tetragonal HfPt₆Cu (P4/mmm, no. 123) | r2SCAN meta-GGA | mean density of states in a window of roughly ±0.4 eV centred on E_F 0.749 states/eV per atom
tetragonal CoPdZn₂ (P4/mmm, no. 123) | PET-OMat-S (machine-learned potential) (remark: without LO-TO splitting) | top zone-centre optical mode 232 cm-1
TaCrGa (C2/m) | r²SCAN+rVV10 | mean density of states in a window of roughly ±0.4 eV centred on E_F 0.664 states/eV per atom
monoclinic LiCrGe₂O₆ (C2/c, no. 15) | DFT (PBEsol) | magnetization M 0.30 Bohr magnetons per atom